Simulation summary

Formula & Space group & Functional & Result \\
\hline
intermetallic Ti6Pd5Pt & Immm, orthorhombic & r2SCAN meta-GGA & Fermi-level DOS including spin-orbit effects 0.79 per eV per atom \\
intermetallic Ti2VAu & P4/mmm, tetragonal & r2SCAN meta-GGA & Fermi-level DOS including spin-orbit effects 0.79 per eV per atom \\
intermetallic Zr2PdAu3Al2 & P3m1, trigonal & r2SCAN meta-GGA & Fermi-level DOS including spin-orbit effects 0.49 per eV per atom \\
intermetallic CoSn2 & C2/m, monoclinic & r2SCAN meta-GGA & Fermi-level DOS including spin-orbit effects 0.41 per eV per atom \\
barium platinum arsenide (BaPtAs) & P-6m2, hexagonal & r2SCAN+rVV10 & Fermi-level DOS including spin-orbit effects 0.68 per eV per atom \\
Mg2Au4ZnGe & R-3m & r2SCAN meta-GGA & Fermi-level DOS including spin-orbit effects 0.29 per eV per atom \\
copper nickel telluride (CuNiTe2) & P-4m2, tetragonal & r2SCAN+rVV10 & Fermi-level DOS including spin-orbit effects 0.73 per eV per atom \\
magnesium zinc antimonide (Mg2ZnSb2) & Ibam, orthorhombic & r2SCAN meta-GGA & Fermi-level DOS including spin-orbit effects 0.11 per eV per atom \\
palladium antimonide (Pd5Sb2) & C2/m, monoclinic & r2SCAN meta-GGA & Fermi-level DOS including spin-orbit effects 0.42 per eV per atom \\
AuCdSb & F-43m & r2SCAN meta-GGA & Fermi-level DOS including spin-orbit effects 0.25 per eV per atom \\
silver telluride (Ag3Te2) & P-42_1m, tetragonal & r2SCAN+rVV10 & Fermi-level DOS including spin-orbit effects 0.65 per eV per atom \\
SrCaSn2 & Pmc21 & r2SCAN meta-GGA & Fermi-level DOS including spin-orbit effects 0.38 per eV per atom \\
rhodium platinum boride (RhPt7B3) & Cm, monoclinic & r2SCAN meta-GGA & Fermi-level DOS including spin-orbit effects 0.47 per eV per atom; cohesive energy including spin-orbit coupling 5.66 eV atom⁻¹ \\
platinum zinc silicide (Pt5Zn2Si) & Pbam, orthorhombic & r2SCAN meta-GGA & Fermi-level DOS including spin-orbit effects 0.20 per eV per atom; cohesive energy including spin-orbit coupling 4.74 eV atom⁻¹ \\
neodymium osmium arsenide (NdOs4As12) & Im-3, cubic & r2SCAN meta-GGA & Fermi-level DOS including spin-orbit effects 0.59 per eV per atom \\
Sc8Ge3PTe4 & R-3m, rhombohedral & r2SCAN meta-GGA & Fermi-level DOS including spin-orbit effects 0.22 per eV per atom \\
intermetallic PtGa & P6_3/mmc, hexagonal & r2SCAN meta-GGA & Fermi-level DOS including spin-orbit effects 0.24 per eV per atom \\
La6Ru3Te & P21/m & r2SCAN meta-GGA & Fermi-level DOS including spin-orbit effects 0.49 per eV per atom \\
YRhIrGe2 & P4/nmm & r2SCAN meta-GGA & Fermi-level DOS including spin-orbit effects 0.51 per eV per atom \\
Zr4CBi2N & P-3m1, trigonal & r2SCAN meta-GGA & Fermi-level DOS including spin-orbit effects 0.49 per eV per atom \\
intermetallic Ti5GaSn2 & I4/mcm, tetragonal & r2SCAN meta-GGA & Fermi-level DOS including spin-orbit effects 0.91 per eV per atom \\
Pd4Ag2Au5 & P-1 & r2SCAN meta-GGA & Fermi-level DOS including spin-orbit effects 0.29 per eV per atom \\
intermetallic BaPt2SnBi & P2_1/m, monoclinic & r2SCAN+rVV10 & Fermi-level DOS including spin-orbit effects 0.45 per eV per atom \\
FeRhPtZn & F-43m & r2SCAN meta-GGA & Fermi-level DOS including spin-orbit effects 0.65 per eV per atom; cohesive energy including spin-orbit coupling 4.54 eV atom⁻¹ \\